Formula  Symmetry  Case  Method  Result
Nb3B2  P4/mbm  Cr substituting for Nb (6-fold site), 1 in 18  DFT (PBE)  ΔE_sub 1.36 eV
MgCd2Zn3O6  -  (10-10) film, about 10 Å thick ({11-20} on the underlying hexagonal axes), with Hg for the outermost Cd  DFT (r2SCAN)  electron affinity χ 4.68 eV